We ran DFT-PBEsol on the (110) surface of half-Heusler NiMnSb (F-43m) (8.2 Å film) and found that its density of states within about 0.2 eV of the Fermi level is 0.374 states/eV per atom, its spin polarisation near the Fermi level is 61.39 % and its largest spin moment on one atom is 3.777 μB.
When the (110) surface plane of Na-In compound NaIn (Pm$\bar{3}$m, #221) (film thickness 16.1 Å) is calculated with DFT-PBE, the density of states within about 0.2 eV of the Fermi level is 0.539 states/eV per atom.
When the (010) surface of ScNbSi2 (Pmc21) (5.2 Å film) is calculated with DFT-PBE, the density of states within about 0.2 eV of the Fermi level is 0.969 states/eV per atom.
We ran DFT (LDA) on a sheet of GeSSe (P2/m, #10) (3L) (remark: doubtful) and found that its density of states within about 0.2 eV of the Fermi level is 0.148 states/eV per atom.
We ran PBE+D3 on the (11$\bar{2}$0) surface plane of lead germanide PbGe$_{3}$ (P3m1, #156) (film thickness 10.5 Å) and found that its density of states within about 0.2 eV of the Fermi level is 0.319 states/eV per atom.
We ran DFT (LDA) on the (101) surface plane of Rh-Co-Pt compound RhCo$_{2}$Pt$_{3}$ (P4/mmm, #123) (film thickness 10.6 Å) and found that its density of states within about 0.2 eV of the Fermi level is 1.563 states/eV per atom, its spin polarisation near the Fermi level is -25.65 % and its largest spin moment on one atom is 2.002 μB.
When the (010) surface plane of zirconium titanium silicide ZrTiSi$_{2}$ (Pmc2$_{1}$, #26) (film thickness 10.4 Å) is calculated with DFT-PBEsol, the density of states within about 0.2 eV of the Fermi level is 0.747 states/eV per atom.
When Si$_{2}$CGe (P3m1, #156) is calculated with MS2, the density of states within about 0.2 eV of the Fermi level is 0.213 states/eV per atom and the mean Fermi velocity is 5.181 10⁵ m/s.
When a sheet of orthorhombic CuTe (2L) is calculated with r²SCAN+D3(BJ), the density of states within about 0.2 eV of the Fermi level is 0.351 states/eV per atom.
We ran DFT-r2SCAN on the (010) surface of Na2CoRuO4 (C2/m) (7.6 Å film) and found that its density of states within about 0.2 eV of the Fermi level is 0.192 states/eV per atom, its spin polarisation near the Fermi level is -24.61 % and its largest spin moment on one atom is 2.532 μB.
We ran DFT-r2SCAN on the (100) surface plane of niobium tungsten oxide NbWO$_{4}$ (Cmmm, #65) (film thickness 3.5 Å) and found that its density of states within about 0.2 eV of the Fermi level is 0.544 states/eV per atom.
When the (110) surface of CsCl-type LiHg (Pm-3m) (9.2 Å film) is calculated with DFT-PBEsol, the density of states within about 0.2 eV of the Fermi level is 0.374 states/eV per atom.
We ran DFT-r2SCAN on Pb3Si2C3 (P3m1) and found that its density of states within about 0.2 eV of the Fermi level is 0.179 states/eV per atom.
We ran DFT-PBE on the (100) surface plane of copper titanium germanide CuTiGe (Cmcm, #63) (film thickness 7.5 Å) and found that its density of states within about 0.2 eV of the Fermi level is 0.833 states/eV per atom.
When the Ag-Cu-Ni-Sn compound AgCuNiSn (F$\bar{4}$3m, #216) is calculated with DFT-PBEsol, the density of states within about 0.2 eV of the Fermi level is 0.390 states/eV per atom, the mean Fermi velocity is 8.425 10⁵ m/s, the shear modulus (Hill average) is 30.36 GPa, the Young's modulus (Hill average) is 84.97 GPa, the elastic constant C11 is 149.8 GPa and the elastic constant C12 is 135.8 GPa.
We ran DFT-r2SCAN on the (010) surface plane of CoPtGeSi (Pmc2$_{1}$, #26) (film thickness 12.1 Å) and found that its density of states within about 0.2 eV of the Fermi level is 0.321 states/eV per atom.